transition-state theory on rev-vdW-DF2//r2SCAN+rVV10 (no better than guessing on published processes) run on bare Ru(0001) versus α-cristobalite SiO2(101) with 4.9 Si-H per nm², initial uptake of RuO4 with no inhibitor, precursor partial pressure 10 Pa (remark: this method missed its lab check on sticking probabilities; first steps on ideal surfaces, not a film's selectivity; this approach missed its lab check on selectivity; uptake on H-terminated cristobalite may be too low; uptake on Ru(0001) may be too high) finished: log10 of the uptake rate on Ru(0001) over that on H-terminated cristobalite (150 °C) = 5.5, log10 of the uptake rate on Ru(0001) over that on H-terminated cristobalite (250 °C) = 5.1, log10 of the uptake rate on Ru(0001) over that on H-terminated cristobalite (350 °C) = 4.7